Computed values

| Formula | Space group | Case | Theory | E$_{vac}$ − E$_{CBM}$ [eV] | measured |
|---|---|---|---|---|---|
| RbAuUSe$_3$ | Cmcm, orthorhombic | (010)-oriented surface, a half-occupied layer of Rb termination above 2 Se, from the bulk band edges | r²SCAN+rVV10 | 1.94 | - |
| ZrSe$_3$ | Cmcm, orthorhombic | (130)-oriented surface, Se termination above Se and ZrSe, from the bulk band edges | HSE06 hybrid DFT | 4.63 | - |
| Cu$_2$Ga$_2$Te$_3$S | C2, monoclinic | (11$\bar{1}$)-oriented surface, CuGaTeS termination above Cu, from the bulk band edges | r²SCAN+rVV10 | 4.06 | - |
| double perovskite Y$_2$CoMnO$_6$ | - | (10$\bar{1}$)-oriented surface, O termination above O and O, from the bulk band edges | HSE06 hybrid DFT | 3.46 | - |
| BeO | P4$_2$/mnm, tetragonal | (001)-oriented surface, BeO termination above BeO, from the bulk band edges | HSE06 hybrid DFT | -0.84 | BeO (P63mc): electron affinity 1.5 eV |
| MgZn$_7$O$_8$ | Cm, monoclinic | (010)-oriented surface, Zn$_4$O$_4$ termination above MgZn$_3$O$_4$, from the bulk band edges | r2SCAN meta-GGA | 4.78 | - |
| In$_2$AlAs$_3$ | I$\bar{4}$m2, tetragonal | (001)-oriented surface, a half-occupied layer of In termination above As and In, from the bulk band edges | HSE06 hybrid DFT | 3.71 | - |
| AgAlTeS | Cc, monoclinic | (11$\bar{1}$)-oriented surface, Ag termination above S, from the bulk band edges | HSE06 hybrid DFT | 3.36 | - |
| AgCuHgSiSe$_4$ | I$\bar{4}$, tetragonal | (001)-oriented surface, Cu (out of AgCu) termination above 2 Se, from the bulk band edges | r2SCAN meta-GGA | 4.84 | - |
| AgCuAl$_2$Se$_4$ | I$\bar{4}$2m, tetragonal | (001)-oriented surface, Cu (out of AgCu) termination above 2 Se, from the bulk band edges | r2SCAN meta-GGA | 3.83 | - |
| Sr$_7$Zr(BO$_3$)$_6$ | R$\bar{3}$, rhombohedral | (31$\bar{4}$2)-oriented surface, 2 O termination above O, from the bulk band edges | r2SCAN meta-GGA | 1.16 | - |
| La$_3$BiO$_7$ | Cmcm, orthorhombic | (011)-oriented surface, O termination above 2 O, from the bulk band edges | HSE06 hybrid DFT | 3.83 | - |
| Sr2CrNbO6 | Fm-3m | (111) surface, ending in half a plane of Cr over SrO3, from the bulk band edges | HSE06 hybrid DFT | 1.47 | - |
| IrF4 | Fdd2 | (010) surface, ending in half a plane of F over half a plane of F and Ir, from the bulk band edges | HSE06 hybrid DFT | 7.46 | - |
| Ge$_3$(PO$_4$)F$_3$ | R3, rhombohedral | (11$\bar{2}$0)-oriented surface, GeF termination above O, from the bulk band edges | r2SCAN meta-GGA | 2.67 | - |
| stannite-type CuZn$_2$GaS$_4$ | - | (110)-oriented surface, Zn$_2$S$_2$ termination above CuGaS$_2$, from the bulk band edges | HSE06 hybrid DFT | 3.67 | - |